[r2SCAN meta-GGA] monoclinic Ru3Sr2O8 (C2/m): modulus of rigidity (G) = 30 GPa, elastic modulus (E) = 85 GPa
[r2SCAN meta-GGA] YNiO3 (Pnma): modulus of rigidity (G) = 89 GPa, elastic modulus (E) = 233 GPa
[r2SCAN meta-GGA] orthorhombic Au3LaSr (Cmcm): modulus of rigidity (G) = 20 GPa, elastic modulus (E) = 53 GPa
[r2SCAN meta-GGA] tetragonal Mn2LuSi2 (I4/mmm): modulus of rigidity (G) = 88 GPa, elastic modulus (E) = 216 GPa